- monoclinic hafnium oxide, defect pair of interstitial N and interstitial N (N_i–N_i), most favourable atomic arrangement for each defect charge: DD-r2SCAN (remark: not checked against measurements) relaxation volume in charge state 0 13.1 Å3, biaxial strain coefficient of the formation energy, (001) plane, tensile strain positive, charge state q = 0 -99 meV/%, formation energy change per unit tensile strain under [100] uniaxial stress, defect charge 0 -55 meV/%
- monoclinic zirconia [P2_1/c], defect pair of F at the O position and Cl at the O position (F_O–Cl_O), most favourable atomic arrangement for each defect charge: DD-r2SCAN (remark: not checked against measurements) Ω_rel for q = +2 with EF at the valence-band maximum 1.1 Å3, charge-state +2 relaxation volume, Fermi level pinned to the conduction band edge 1.7 Å3, dΔE_f/dε for (001) in-plane biaxial strain (positive in tension), q = +2, εF = 0 at the VBM -204 meV/%, dE_f/dε (uniaxial stress ∥ [100], tensile ε > 0, q = +2, EF = E_VBM) 70 meV/%
- cubic iridium (Ir) [Fm-3m], substitutional Ga impurity (Ga_Ir): DFT (r2SCAN) relaxation volume V_rel calculated with a supercell of 216 lattice sites -0.1 Å3, minimum interatomic distance between the defect atom and Ir 2.72 Å, Q_Bader(Ga), defect atom 0.94 e
- 4H-silicon carbide, interstitial Cu (Cu_i), minimum-energy geometry along the jump path: DFT (PBEsol) (remark: a rival form or path lies close; not checked against measurements) Ω_rel for q = +1 with EF at the valence-band maximum 10.2 Å3, charge-state +1 relaxation volume, Fermi level pinned to the conduction band edge 10.4 Å3
- titanium nitride (TiN), Rh at the Ti position (Rh_Ti): DFT (r2SCAN) (remark: not checked against measurements) relaxation volume ΔV_rel 1.8 Å3, dE_f/dε for biaxial strain in the (001) plane, tension positive -51 meV/%, strain coefficient of the formation energy for uniaxial stress along [100], tension positive -21 meV/%
- monoclinic IGZO (InGaZnO4) [P2/m], defect pair of interstitial H and a vacancy on the O sublattice (H_i–V_O), cations ordered, energetically most favourable configuration at each charge: hybrid DFT (HSE06) (remark: not checked against measurements) Ω_rel for q = +1 with EF at the valence-band maximum 0.5 Å3, charge-state +1 relaxation volume, Fermi level pinned to the conduction band edge 4.2 Å3, dΔE_f/dε for (001) in-plane biaxial strain (positive in tension), q = +1, εF = 0 at the VBM 73 meV/%, dE_f/dε (uniaxial stress ∥ [100], tensile ε > 0, q = +1, EF = E_VBM) 7 meV/%
- zinc-blende GaAs [F-43m], Mg on Ga's site, in its lowest form at each charge: DFT (r2SCAN) Ω_rel for q = -1 with EF at the valence-band maximum 6.9 Å3, charge-state -1 relaxation volume, Fermi level pinned to the conduction band edge -10.8 Å3, dΔE_f/dε for (001) in-plane biaxial strain (positive in tension), q = -1, εF = 0 at the VBM -36 meV/%, dE_f/dε (uniaxial stress ∥ [110], tensile ε > 0, q = -1, EF = E_VBM) -18 meV/%
- gallium nitride (GaN), defect pair of interstitial H and interstitial H (H_i–H_i), most favourable atomic arrangement for each defect charge: hybrid DFT (HSE06) (remark: the pair may not be bound; not checked against measurements) Ω_rel for q = +2 with EF at the valence-band maximum 12.4 Å3, charge-state +2 relaxation volume, Fermi level pinned to the conduction band edge 24.6 Å3, dΔE_f/dε for (001) in-plane biaxial strain (positive in tension), q = +2, εF = 0 at the VBM -240 meV/%, dE_f/dε for uniaxial stress ∥ [100] (ε > 0 in tension, q = +2, EF = E_VBM, min. over orientations) -97 meV/%, formation energy change per unit tensile strain under [100] uniaxial stress, highest value over orientations, q = +2, EF at the valence band maximum -74 meV/%